{"formula": "Ti3SiC2", "sg": "P63/mmc", "case": "hydrogen at an interstitial site, another low site, H next to 3 Ti and 3 Si and 1 C, 2.03 Å from the nearest ideal Si site", "xc": "r²SCAN", "closest H-Ti contact [Å]": 2.01, "closest H-Si contact [Å]": 2.15, "closest H-C contact [Å]": 2.22}